Computed values

With r2SCAN, we obtain for tantalum at the (11-21)[1-100] symmetric tilt grain boundary in hcp ruthenium (solute on the most highly compressed Ru site, 0.84 nm² of boundary per solute atom) (remark: this method missed its lab check) a solute binding energy relative to a substitutional site in bulk Ru, negative if bound of -0.09 eV.